Computed values

According to HISS, V_O with 2 N substituting for 2 adjacent O, near the amorphous ZrO₂/amorphous Al₂O₃ interface (distance from interface 1 into the amorphous Al₂O₃: 0.1 Å) (remark: one site in one model; the defect moves or rebonds away from this site; includes a wider rearrangement of the stack; the same calculation in HSE06 missed its lab check) has a trap energy E_T − E_V for the 0/-2 transition, with respect to the a-ZrO₂ valence band of 5.06 eV.